Task: estimate the transition-state theory on HSE06-D3(BJ)//r2SCAN+rVV10 with a CCSD(T) cluster correction result for the reaction O-SiH2(OH)* + H2O → O-SiH(OH)2* + H2 (co-reactant's ligand exchange; following O-H* + SiH2(NEt2)2 → O-SiH2(NEt2)* + HNEt2 and then O-SiH2(NEt2)* + H2O → O-SiH2(OH)* + HNEt2; the grafted Si is bonded to one O of the surface) on low-cristobalite SiO2(101) carrying 4.9 single (Q³) SiOH groups per 100 Å² (1.63 nm² cell) (remark: r2SCAN+rVV10 missed its lab check on barriers; a higher saddle may lie on the way).
Answer: log10 of the rate constant of crossing the barrier in s⁻¹ (from the adsorbed state, 300 °C) -3.5 and log10 of the rate constant of crossing the barrier in s⁻¹ (from the adsorbed state, 400 °C) -1.4

Q: What does r2SCAN ΔSCF on r2SCAN+rVV10 geometries give for a surface Ga atom (bonded to 3 N, and to P of the adsorbate; 0.1 Å below the adsorbate-free surface's top heavy atom) beside intact adsorbed PH3 on clean GaN(10-10) (coverage 1.01 per nm²) (remark: its lab check passed, but had no case like this)?
A: The core-level Ga 2p3/2 binding-energy shift (relative to the substrate's own line) is 0.39 eV, the initial-state part of the Ga 2p3/2 shift (relative to the substrate's own line) is 0.38 eV and the final-state (screening) part of the Ga 2p3/2 shift (relative to the substrate's own line) is 0.01 eV.

Task: estimate the ωB97M-V//ωB97X-D3(BJ) result for the entrance complex for the Ga(CH3CH)(C2H5)2 + NH3 abstraction channel of the gas-phase Ga(C2H5)3 + NH2 reaction (doublet) (remark: not checked against measurements).
Answer: enthalpy at 298 K relative to the separated reactants -119.3 kJ/mol

Q: What does HSE give for the vacancy-Be pair (V_N–Be_B) in cubic boron nitride (charge +1, spin 1/2, about C3v symmetry, nucleus: B with 4 N at 1.55 to 1.57 Å, 2.57 Å from the atom with the most spin, mean of 3 alike, the lower in isotropic coupling's size of 2 such)?
A: The net spin on the atom (in its Voronoi cell) is 0.003 electrons, the net s spin on the atom (in its PAW sphere) is 0.001 electrons and the net p spin on the atom (in its PAW sphere) is 0.001 electrons.